Calculated properties

Al [Fm-3m], argon atoms randomly occupying aluminum lattice sites, 2.9 defects per 100 lattice sites
functional: DFT (PBEsol)
remark: many defects may have changed form on relaxing
shortest Ar–Ar distance: 2.68 Å
shortest Ar–Al distance: 2.80 Å
shortest Al–Al distance: 2.57 Å